Simulation summary

At the r2SCAN+rVV10 level, RbTmSiSe4 (space group P21/m) (remark: 4f levels left out) shows a calculated band gap of 2.30 eV.

According to r2SCAN, YbTi2Al20 (space group Fd-3m) has an electrons per atom (filled shells, Yb 5d) of 2.4, a band centre from the Fermi level (filled shells, Yb 5d) of -3.57 eV, an electrons per atom (filled shells, Yb 4f) of 13.7, a band centre from the Fermi level (filled shells, Yb 4f) of -0.74 eV, an electrons per atom (filled shells, Ti 3d) of 3.4 and a band centre from the Fermi level (filled shells, Ti 3d) of -2.00 eV.

According to r2SCAN, Ba8Sr6Ir (space group R-3, rhombohedral) has a shear modulus of 5.7 GPa, a Young's modulus of 14.4 GPa, a Poisson ratio of 0.27, a density of 3.40 g/cm³, a hydrostatic bulk modulus of 10.5 GPa and a universal anisotropy index of 3.7.

According to r2SCAN, ordered Ta0.5Nb0.5Sb2 (space group Cm, monoclinic) has a resistivity times mean free path along worst axis of 142 ×10⁻¹⁶ Ω m².

According to HSE06, Fe7(AsO4)6 (space group P-1) has a calculated least direct gap of 1.58 eV.

According to r2SCAN, FrReO4 (space group I4_1/a, tetragonal) has a volume of 22.6 Å³ per atom.

According to r2SCAN, Zr2IrCu (space group P2_1/m, monoclinic) has a plasma frequency of 2.88 eV, a rms Fermi velocity of 3.39 ×10⁵ m/s, a resistivity times mean free path of 22.1 ×10⁻¹⁶ Ω m², a lowest plasma frequency of 2.80 eV, a highest plasma frequency of 2.98 eV and a resistivity times mean free path along best axis of 20.6 ×10⁻¹⁶ Ω m².

At the r2SCAN level, Ti4Ru7Ge6 (space group Im-3m, cubic) shows a mean Bader basin volume (Ti) of 10.1 Å³, a mean Bader basin volume (Ru) of 17.0 Å³ and a mean Bader basin volume (Ge) of 15.5 Å³.

According to r2SCAN, V2Pd8In (space group C2/m, monoclinic) has a plasma frequency of 2.20 eV, a rms Fermi velocity of 1.95 ×10⁵ m/s, a resistivity times mean free path of 22.0 ×10⁻¹⁶ Ω m², a lowest plasma frequency of 2.05 eV, a highest plasma frequency of 2.33 eV and a resistivity times mean free path along best axis of 19.1 ×10⁻¹⁶ Ω m².

According to HSE06, Fr2MgF4 (space group I4/mmm, tetragonal) has a calculated least direct gap of 7.59 eV, a calculated band gap with spin-orbit coupling of 7.08 eV and a calculated least direct gap with spin-orbit coupling of 7.08 eV.

At the r2SCAN level, Tb3FeGaS7 (space group P6_3, hexagonal) shows a formation energy of -1.77 eV per atom.

According to r2SCAN+rVV10, SrMg2Bi2 (space group I4/mmm, tetragonal) has an electron density of states mass of 0.59 m_e, an effective density of conduction states at 300 K of 1.1e+19 per cm³, a distance to the next conduction band of 0.37 eV, a hole mass of 0.27 m_e, a hole density of states mass of 1.2 m_e and an effective density of valence states at 300 K of 3.2e+19 per cm³.

According to r2SCAN, PrMo2SbO9 (space group C2/c) has a volume of 16.8 Å³ per atom.

According to r2SCAN+rVV10, Nb3SeI6Br (space group P3m1, trigonal) has a formation energy of -0.78 eV per atom.

At the r2SCAN+rVV10 level, C16H22Fe3N2O20P4 (space group P-1, triclinic) shows a plasma frequency of 0.13 eV, a rms Fermi velocity of 0.20 ×10⁵ m/s, a resistivity times mean free path of 635 ×10⁻¹⁶ Ω m², a lowest plasma frequency of 0.08 eV, a highest plasma frequency of 0.20 eV and a resistivity times mean free path along best axis of 301 ×10⁻¹⁶ Ω m².

At the r2SCAN+rVV10 shifted to the HSE06 gap level, ordered CaSn0.5Ge0.5Te2 (space group P2/m, monoclinic) shows a calculated onset above band gap of 0.18 eV, an onset of direct absorption at 10 per μm of 2.08 eV, a direct absorption at 589 nm of 11 per μm and an efficiency of an ideal solar cell 0.5 μm thick by direct absorption of 25.4 %.

According to r2SCAN, Sc6CO2N2 (space group C2/m, monoclinic) has a mean interband ε2 from 800 to 2500 nm of 11.

At the r2SCAN+rVV10 shifted to the HSE06 gap level, SrAu2GeSe4 (space group I222, orthorhombic) shows a refractive index at 589 nm (along a) of 3.28, a refractive index at 589 nm (along b) of 2.87 and a refractive index at 589 nm (along c) of 3.30.

According to r2SCAN, V5NiPt4 (space group P4/mmm, tetragonal) has a mean Bader basin volume (V) of 10.0 Å³, a mean Bader basin volume (Ni) of 14.3 Å³ and a mean Bader basin volume (Pt) of 18.4 Å³.

At the r2SCAN+rVV10 level, KMgBr2Cl (space group P21/m) shows an electron mass (along b) of 0.31 m_e, an electron mass (at 8° from c) of 0.38 m_e and an electron mass (at 8° from the normal to the bc plane) of 0.41 m_e.

According to r2SCAN, Sc6Ag5Al (space group Cmmm) has an absorption of a small sphere in water (400 to 700 nm) of 25 μm²/μm³ and an absorption of a small sphere in water (700 to 1350 nm) of 9.5 μm²/μm³.

At the r2SCAN+rVV10 level, C12H16N6O6 (space group P2_1/c, monoclinic) shows an electron density of states mass of 4.3 m_e, an effective density of conduction states at 300 K of 2.3e+20 per cm³, a distance to the next conduction band of 0.00 eV, a hole mass of 5.7 m_e, a hole density of states mass of 8.5 m_e and an effective density of valence states at 300 K of 6.3e+20 per cm³.

According to r2SCAN+rVV10, La4BiTe3 (space group I4/mmm, tetragonal) has a calculated band gap of 0.00 eV.

At the r2SCAN level, Sr2AlIrO6 (space group Fm-3m, cubic) shows a bulk modulus of 189 GPa.